First-principles data

We ran DFT (PBEsol) on CoMoF$_6$ (R-3, no. 148) (remark: not the ground state) and found that its bulk modulus is 27 GPa. We ran DFT (PBEsol) on In$_3$Ga$_2$As$_2$Bi$_3$ (R3m, no. 160) and found that its bulk modulus is 44 GPa. When ordered GaAs$_{0.2}$Sb$_{0.8}$ (I-4m2, no. 119) is calculated with PET-OMAD-S (machine-learned potential), the bulk modulus is 51 GPa. When Mg2ZrAu4Ge (P4/mmm) is calculated with SevenNet-0 (machine-learned potential), the bulk modulus is 109 GPa.